Compound, System, Theory, Result
activated complex through which CH3OH oxidatively adds to Ru(CH2CHCH2)2 in the gas phase to yield RuH(CH2CHCH2)2(CH3O), on the singlet surface, ωB97X-D3(BJ), imaginary frequency magnitude 917 1/cm; total Hirshfeld charge of the reactant 1 fragment 0.22 e
transition state of the gas-phase oxidative addition Pt(CH3)2(cod) + HBr → PtH(CH3)2(cod)Br, "singlet path; cod: 1,5-cyclooctadiene", ωB97X-D3(BJ), imaginary frequency magnitude 417 1/cm; total Hirshfeld charge of the reactant 1 fragment 0.20 e
transition state for the gas-phase protolysis reaction Zr(OH)F3 + H2O → Zr(OH)2F2 + HF, on the singlet surface, ωB97X-D3(BJ), imaginary frequency magnitude 285 1/cm; total Hirshfeld charge of the reactant 1 fragment -0.02 e
transition state of the gas-phase abstraction Ti(N(CH3)2)2Cl2 + SiH3 → Ti(N(CH3)2)2Cl + SiH3Cl, reaction path with spin multiplicity 2, ωB97X-D3(BJ), imaginary frequency magnitude 148 1/cm; additional inter-reactant Ti–Si bond distance 2.70 Å; MBO(Ti–Si) for the additional bond between reactants 1 and 2 0.47; total Hirshfeld charge of the reactant 1 fragment -0.03 e; excess of spin-up over spin-down electrons on the first reactant's atoms 0.68
transition state for the gas-phase protolysis reaction ZrCl3I + HI → ZrCl2I2 + HCl, on the singlet surface, ωB97X-D3(BJ), imaginary frequency magnitude 472 1/cm; total Hirshfeld charge of the reactant 1 fragment -0.06 e
activated complex through which HF oxidatively adds to RhCl(CO) in the gas phase to yield RhHClF(CO), on the triplet potential energy surface, ωB97X-D3(BJ), imaginary frequency magnitude 977 1/cm; total Hirshfeld charge of the reactant 1 fragment 0.22 e; excess of spin-up over spin-down electrons on the first reactant's atoms 1.88
transition state of the gas-phase protolysis Si(CH3)2(N(CH3)2)(OH) + H2O → Si(CH3)(N(CH3)2)(OH)2 + CH4, on the singlet surface, ωB97X-D3(BJ), imaginary frequency magnitude 1287 1/cm; additional inter-reactant Si–H bond distance 1.86 Å; MBO(Si–H) for the additional bond between reactants 1 and 2 0.14; total Hirshfeld charge of the reactant 1 fragment 0.00 e
first-order saddle point on the gas-phase ligand-exchange pathway from BHCl2 + SiH4 to BH2Cl + SiH3Cl, on the singlet surface, ωB97X-D3(BJ), imaginary frequency magnitude 321 1/cm; additional inter-reactant B–Si bond distance 2.41 Å; MBO(B–Si) for the additional bond between reactants 1 and 2 0.21; total Hirshfeld charge of the reactant 1 fragment -0.13 e
the transition state of the gas-phase ligand exchange Mo(CH2CHCH2)4 + SiH3N(CH3)2 → Mo(CH2CHCH2)3(N(CH3)2) + SiH3CH2CHCH2, singlet path, ωB97X-D3(BJ), imaginary frequency magnitude 192 1/cm; total Hirshfeld charge of the reactant 1 fragment 0.11 e
first-order saddle point on the gas-phase ligand-exchange pathway from Rh(CH2CHCH2)(CO)2 + SiCl(CH3)3 to RhCl(CO)2 + Si(CH2CHCH2)(CH3)3, step 2 of 2 along the singlet reaction coordinate, ωB97X-D3(BJ), imaginary frequency magnitude 155 1/cm; additional inter-reactant Rh–Si bond distance 2.62 Å; MBO(Rh–Si) for the additional bond between reactants 1 and 2 0.36; total Hirshfeld charge of the reactant 1 fragment 0.28 e
the transition state of the gas-phase protolysis PtF6 + HCl → PtClF5 + HF, "triplet path, step 2 of 2", ωB97X-D3(BJ), imaginary frequency magnitude 144 1/cm; total Hirshfeld charge of the reactant 1 fragment -0.26 e; excess of spin-up over spin-down electrons on the first reactant's atoms 1.06
activated complex through which NH3 oxidatively adds to Mo(CH2CHCHCH2)2 in the gas phase to yield MoH(CH2CHCHCH2)2(NH2), on the triplet potential energy surface, ωB97X-D3(BJ), imaginary frequency magnitude 853 1/cm; total Hirshfeld charge of the reactant 1 fragment 0.02 e; excess of spin-up over spin-down electrons on the first reactant's atoms 1.39
transition state for the gas-phase protolysis reaction AlH(CH3)I + HI → AlHI2 + CH4, on the singlet surface, ωB97X-D3(BJ), imaginary frequency magnitude 756 1/cm; additional inter-reactant Al–H bond distance 1.92 Å; MBO(Al–H) for the additional bond between reactants 1 and 2 0.14; total Hirshfeld charge of the reactant 1 fragment -0.10 e
first transition state in the aqueous cleavage of the Ti-N bond of Ti(OH)3-NHTi(OH)3 (a cluster model of the oxidised surface of a nitride of Ti) by HF2⁻, "3 further explicit waters, etchant at 1 mol/L, a path on which the metal first binds the new group; at this point: Ti-F forms", B3LYP-D4/C-PCM, imaginary frequency magnitude 157 1/cm; d(Ti–F) of the forming bond 2.390 Å; attack angle relative to the bond to the leaving group 97 deg
first-order saddle point on the gas-phase ligand-exchange pathway from Co(CH2CHCH2)(CO)3 + SiCl4 to CoCl(CO)3 + SiCl3CH2CHCH2, "triplet-state reaction, step 1 out of 2", ωB97X-D3(BJ), imaginary frequency magnitude 231 1/cm; total Hirshfeld charge of the reactant 1 fragment 0.07 e; excess of spin-up over spin-down electrons on the first reactant's atoms 1.91
transition state for the gas-phase protolysis reaction Zr(CH3O)2Cl2 + CH3OH → Zr(CH3O)3Cl + HCl, on the singlet surface, ωB97X-D3(BJ), imaginary frequency magnitude 107 1/cm; total Hirshfeld charge of the reactant 1 fragment 0.03 e